Calculated properties

We ran HSEsol on a slab model of the (100) surface of Fe3Ir8 (about 8 Å thick ({510} on the underlying cubic axes)) (remark: doubtful) and found that its work function is 5.05 eV.

We ran optB88-vdW on La6P5S in C2/m, #12 and found that its density of states within about 0.4 eV of the Fermi level is 0.216 states/eV per atom.

When Y3Pt2PdIn2Sn in Amm2, #38 is calculated with r2SCAN meta-GGA (remark: doubtful), the density of states within about 0.2 eV of the Fermi level is 0.434 states/eV per atom.

We ran DFT (PBEsol) on the neutral V_{Ge} defect in LaZrGe in P4/nmm, #129 (24-atom cell, from the pure elements) and found that its formation energy is 3.26 eV.

When a neutral Pt-on-S antisite (site 2 of 6) in Sn3PtS6Se2 in P3m1 (36-atom cell) is calculated with DD-RSH-CAM, the theoretical widest gap near the Fermi level is 1.586 eV and the theoretical gap between filled and empty levels is 1.586 eV.

We ran SCAN+rVV10 on RaCoO6At in P312, #149 and found that its mean electron effective mass is 0.90 m_e.

We ran PET-OMat-S (machine-learned potential) on the Al_{Co} defect in CoPt3 in Pm-3m, #221 (1 in 8) and found that its substitution energy is -2.27 eV.

When the (001) facet of MgAgBi in P4/nmm, #129 (20.6 Å film) is calculated with r2SCAN meta-GGA, the mean distance to the nearest neighbour is 2.949 Å, the distance between the film's outermost nuclei is 17.95 Å and the shortest distance between two atoms is 2.883 Å.

We ran DFT (PBEsol) on the Se_{As} defect in Sc3AsTe3 in P2_1/m, #11 (1 in 4) and found that its substitution energy is -0.76 eV.

We ran r2SCAN meta-GGA on Ni3Sb in I4/mmm and found that its formation energy is -0.11 eV/atom. In experiments on Ni3Sb (δ, Pmmn), the formation enthalpy is -75.3 kJ/mol.

We ran HSE06 hybrid DFT on the (110) facet of HfZrRuRh in F-43m, #216 (4.6 Å film) and found that its theoretical band gap is 0.00 eV.

We ran DFT-LDA on the (010) surface of WGeAs in C2/m (9.8 Å film) and found that its work function is 5.04 eV.

We ran WC on the (0001) facet of Sc4Co2Au in R-3m, #166 (21.3 Å film) and found that its density of states within about 0.2 eV of the Fermi level is 0.637 states/eV per atom.

We ran BLYP on Nb substituting for V (8-fold site) in V7Sn in I4/mmm (1 in 28) and found that its density of states within about 0.4 eV of the Fermi level is 1.261 states/eV per atom.

When a slab model of the (101) surface of Sr6Sb3O2 (about 15 Å thick (on the ordered crystal's own axes)) is calculated with r2SCAN meta-GGA, the work function is 3.07 eV.

When PuReB2 in Pnma is calculated with DFT-LDA, the density of states within about 0.4 eV of the Fermi level is 1.450 states/eV per atom and the largest spin moment on one atom is 3.892 μB.